First-principles data

Task: estimate the rev-vdW-DF2 result for H$_{2}$/Si-terminated Mo$_{3}$Si(110) with an H precoverage of 17.7 nm⁻² (slab cell with a surface area of 1.35 nm²) (remark: an adsorbed state may be short-lived; the search may have missed a lower arrangement of the layer).
Answer: smallest bond length between H of the adsorbate and Mo of the surface 1.88 Å and d_H–H of the adsorbed species 0.85 Å